First-principles data

Within GGA-PBEsol, Fe₃Al₂Si in P3̄m1 (remark: without LO-TO splitting) is found to have a maximum zone-center phonon frequency (no LO-TO splitting) of 407 cm-1. Within MACE-MPA-0 (machine-learned potential), Y₃CuS₆ in P1̄ (remark: without LO-TO splitting) is found to have a maximum zone-center phonon frequency (no LO-TO splitting) of 339 cm-1. ZrCo₇ in P6̄m2 was studied in r2SCAN meta-GGA (remark: without LO-TO splitting), where its maximum zone-center phonon frequency (no LO-TO splitting) equals 282 cm-1. Within PET-OMat-S+D3(BJ) (machine-learned potential), C₁₀F₈ in P2₁/c (0.5 GPa) (remark: without LO-TO splitting) is found to have a maximum zone-center phonon frequency (no LO-TO splitting) of 1608 cm-1. Within GGA-PBEsol, Zr₃VIn₂C₂ in P3m1 (remark: without LO-TO splitting) is found to have a maximum zone-center phonon frequency (no LO-TO splitting) of 608 cm-1. CSe₂ (carbon diselenide) in Cmce was studied in r2SCAN+D3(BJ) (remark: without LO-TO splitting), where its maximum zone-center phonon frequency (no LO-TO splitting) equals 1313 cm-1. Within PET-OMat-S (machine-learned potential), MoTiGaC in P3̄m1 (remark: without LO-TO splitting) is found to have a maximum zone-center phonon frequency (no LO-TO splitting) of 641 cm-1. NaCu₂VS₄ in P4̄2m was studied in MACE-MPA-0 (machine-learned potential) (remark: without LO-TO splitting), where its maximum zone-center phonon frequency (no LO-TO splitting) equals 418 cm-1. Nb2FeCoNi2GaAl in Pmm2 was studied in SevenNet-0 (machine-learned potential) (remark: without LO-TO splitting), where its maximum zone-center phonon frequency (no LO-TO splitting) equals 313 cm-1. Within HSEsol, Sr₂AuSn in Amm2 (remark: without LO-TO splitting) is found to have a maximum zone-center phonon frequency (no LO-TO splitting) of 154 cm-1. SrAsP in Pna2₁ was studied in PET-OMAD-S (machine-learned potential) (remark: without LO-TO splitting), where its maximum zone-center phonon frequency (no LO-TO splitting) equals 348 cm-1. Within DFT-LDA, Mg₃SeTe₂ in I4̄m2 (remark: without LO-TO splitting) is found to have a maximum zone-center phonon frequency (no LO-TO splitting) of 310 cm-1. Within MACE-MPA-0 (machine-learned potential), Cd₄SnSe₅ in R3̄m (remark: without LO-TO splitting) is found to have a maximum zone-center phonon frequency (no LO-TO splitting) of 157 cm-1. Within GGA-PBEsol, Cd₃SSeTe in Imm2 (remark: without LO-TO splitting) is found to have a maximum zone-center phonon frequency (no LO-TO splitting) of 247 cm-1. Within MACE-MPA-0 (machine-learned potential), ordered PbHf₀.₂₅Zr₀.₇₅S₃ in Pm (remark: without LO-TO splitting) is found to have a maximum zone-center phonon frequency (no LO-TO splitting) of 311 cm-1. LiAgAlInS₄ in I4̄ was studied in GGA-PBEsol (remark: without LO-TO splitting), where its maximum zone-center phonon frequency (no LO-TO splitting) equals 426 cm-1. Within MACE-MPA-0 (machine-learned potential), ordered Ga₀.₂In₀.₈As₀.₂Sb₀.₈ in Cm (remark: without LO-TO splitting) is found to have a maximum zone-center phonon frequency (no LO-TO splitting) of 200 cm-1. Zr2SnB in R-3m was studied in MACE-MPA-0 (machine-learned potential) (remark: without LO-TO splitting), where its maximum zone-center phonon frequency (no LO-TO splitting) equals 435 cm-1. Ti2AuAg in Pmm2 was studied in MACE-MPA-0 (machine-learned potential) (remark: without LO-TO splitting), where its maximum zone-center phonon frequency (no LO-TO splitting) equals 200 cm-1. Within MACE-MPA-0 (machine-learned potential), Ti₅N₄ in I4/m (remark: without LO-TO splitting) is found to have a maximum zone-center phonon frequency (no LO-TO splitting) of 586 cm-1. Within MACE-MPA-0 (machine-learned potential), WRh₂Co in Cmcm (remark: without LO-TO splitting) is found to have a maximum zone-center phonon frequency (no LO-TO splitting) of 258 cm-1. In3Ga2Sb5 in I-4m2 was studied in SevenNet-l3i5 (machine-learned potential) (remark: without LO-TO splitting), where its maximum zone-center phonon frequency (no LO-TO splitting) equals 181 cm-1. AuCd₂InS₄ in I4̄2m was studied in r2SCAN meta-GGA (remark: without LO-TO splitting), where its maximum zone-center phonon frequency (no LO-TO splitting) equals 309 cm-1. HgCd₆Te₇ in I4̄m2 was studied in Stillinger-Weber (force field) (remark: without LO-TO splitting), where its maximum zone-center phonon frequency (no LO-TO splitting) equals 203 cm-1. Within r2SCAN meta-GGA, ordered Mg₀.₂₅Hg₀.₇₅Se₀.₇₅Te₀.₂₅ in Amm2 (remark: without LO-TO splitting) is found to have a maximum zone-center phonon frequency (no LO-TO splitting) of 249 cm-1. La₆LuSe₈ in Fm3̄m was studied in HSE06 hybrid DFT (remark: without LO-TO splitting), where its maximum zone-center phonon frequency (no LO-TO splitting) equals 187 cm-1. Ca₂CoPtN in P4/mmm was studied in GGA-PBEsol (remark: without LO-TO splitting), where its maximum zone-center phonon frequency (no LO-TO splitting) equals 921 cm-1. Within GGA-PBEsol, Rb₂AuBi in Cmcm (remark: without LO-TO splitting) is found to have a maximum zone-center phonon frequency (no LO-TO splitting) of 151 cm-1. Au3Ge in I4/mmm was studied in GGA-PBEsol (remark: without LO-TO splitting), where its maximum zone-center phonon frequency (no LO-TO splitting) equals 135 cm-1. Within PET-OMat-S (machine-learned potential), Ca₂Ni₄AgSn₃ in P4̄m2 (remark: without LO-TO splitting) is found to have a maximum zone-center phonon frequency (no LO-TO splitting) of 230 cm-1. Within SG4, SrLaZn₂Si₂ in P3̄m1 (remark: without LO-TO splitting) is found to have a maximum zone-center phonon frequency (no LO-TO splitting) of 322 cm-1. Li₂CdSiSe₄ in Pmn2₁ was studied in MACE-MPA-0+D3(BJ) (machine-learned potential) (remark: without LO-TO splitting), where its maximum zone-center phonon frequency (no LO-TO splitting) equals 429 cm-1.